DFT results

Compound  Space group  System  Method  Remark  Result  experiment
La₆Sb₃Se₂S  C2/m, no. 12  under uniaxial strain of +3% in the [010] direction  PBEsol  -  lowest zone-center optical phonon frequency (negative if imaginary) 53.88 cm⁻¹  -
Cu₄ZrHf  F4̄3m, no. 216  -  LDA  -  density of states within about 0.2 eV of the Fermi energy 1.344 states/eV per atom  -
SnCdK₂S₃Se  Cm, no. 8  -  PET-MAD-S 1.6 (machine-learned potential)  -  lowest zone-center optical phonon frequency (negative if imaginary) 55.07 cm⁻¹  -
Be₂Br₃I  Cm, no. 8  -  rVV10  without LO-TO splitting  top zone-centre optical mode 543 cm⁻¹  -
Ta₅ZrC₆  P3̄m1, no. 164  -  PET-OMat-S (machine-learned potential)  -  average volume per atom 11.5 Å³/atom  -
BeTe  F-43m  -0.5% uniaxial strain along [001]  r2SCAN  -  ρ 5.008 g/cm³; average nearest-neighbor distance 2.450 Å; minimum first-shell coordination distance d_min of Te 2.450 Å; longest center-to-vertex distance in the Te coordination polyhedron 2.450 Å; average transverse strain 0.139 %  unstrained BeTe (F-43m): density 5.09 g/cm³
In₂Ga₄PBi₅  P3m1, no. 156  -  r2SCAN+SOC  -  average volume per atom 32.1 Å³/atom  -
SnCu₂Sb  R3̄m, no. 166  using the Au₂SnSb cell parameters  WC  -  density of states within about 0.2 eV of the Fermi energy 0.496 states/eV per atom; ⟨v_F⟩ 8.379 10⁵ m/s  -
NaLi3Sr2S4  Cm  -  r2SCAN  -  ρ 2.667 g/cm³; average nearest-neighbor distance 2.619 Å; lattice parameter along the a axis 15.73 Å; unit cell dimension b 4.228 Å; c-axis length 7.345 Å; β (conventional cell) 117.7 degrees  -
LaKCsFrI₆  F4̄3m, no. 216  -  r2SCAN  -  average volume per atom 54.5 Å³/atom  -
InWTi₂  P4/mmm, no. 123  -  HSE03+SOC  -  incompressibility 147 GPa  -
RhPdYMg  F4̄3m, no. 216  -  SevenNet-l3i5 (machine-learned potential)  -  average volume per atom 18.6 Å³/atom  -
Ga₂Li₂ScCa  P3̄m1, no. 164  +4.5% (0001) biaxial strain, out-of-plane dimension fixed  PBEsol  without LO-TO splitting  top zone-centre optical mode 348 cm⁻¹  -
SrGeNb₂O₈  C2/m, no. 12  -  SOGGA11-X  -  calculated smallest direct gap 8.062 eV  -
In₄Sb₃Bi  P4̄3m, no. 215  +3% (001) biaxial strain  BEEF-vdW  -  lowest zone-center optical phonon frequency (negative if imaginary) 29.76 cm⁻¹  -
NiPtLaSi  R3m, no. 160  -  PBEsol  -  density of states within about 0.2 eV of the Fermi energy 0.496 states/eV per atom; ⟨v_F⟩ 5.424 10⁵ m/s; modulus of rigidity (Hill average) 31.42 GPa; Young's modulus (Voigt–Reuss–Hill average) 86.42 GPa; stiffness matrix element C11 193.6 GPa; stiffness matrix element C12 91.38 GPa  -